DFT results

crystal  space group  theory  remark  energy relative to the composition-weighted average of Pb2Sn4S4TeSe and Ge2Sn4S4TeSe in their Cm forms [meV per atom]
Pb3GeSn8S8Te2Se2  Cm  HSE  doubtful: it includes the strain energy of another functional's geometry  -2.014